Computed values

Compound	Symmetry	Method	Remark	Result
HfW	Fd-3m	HSE06	without LO-TO splitting	top optical phonon 166 cm⁻¹
SnTa	I4/mmm, #139	HSE06	-	calculated band gap 0.00 eV
Co3ZrB	Pm-3m, #221	LDA	without LO-TO splitting	top optical phonon 718 cm⁻¹
rubidium hexafluororuthenate(V)	R-3m, #166	HSE06	-	largest spin moment on one atom 1.897 μB